[Y(C2O4)(OH)(H2O)5] in aqueous solution, dodecahedral, singlet, ligand bound by 2 carboxyl O; ligand, in any protonation state: oxalate; B3LYP-D4/C-PCM with 12 explicit outer waters; mean bond length from Y to the ligand's carboxyl O: 2.377 Å; mean bond length from Y to hydroxide: 2.246 Å; mean bond length from Y to water: 2.461 Å; number of hydrogen bonds donated to the outer waters: 10; number of hydrogen bonds accepted from the outer waters: 8